Ba2In2Se5 in Pbca, #61 / HSE06 / calculated energy band gap 2.36 eV
TaNiAs in Pnma / r2SCAN+rVV10 / calculated energy band gap 0.00 eV
La3AgSnS7 in P6_3, #173 / HSE06+D3 / calculated energy band gap 2.91 eV
AgHg2GaTe4 in I-42m / r2SCAN / calculated energy band gap 0.14 eV
GaAl4Sb5 in R3m / r2SCAN+rVV10 / calculated energy band gap 1.02 eV [experiment: Al0.8Ga0.2Sb (alloy, F-43m): band gap = 1.49 eV (300 K, cast ingot, p-type 8.6e17 to 2.8e18 cm-3, optical)]
In6TeO12 in R-3, #148 / HSE06 / calculated energy band gap 2.98 eV
KTaWO6 in Ima2, #46 / HSE06 / calculated energy band gap 4.76 eV
lithium indium diphosphate (LiInP2O7) in P2_1, #4 / HSE06 / calculated energy band gap 6.18 eV